Simulation summary

[AM05] HgZn4S5 (I-4m2): formation energy per atom = -0.62 eV atom⁻¹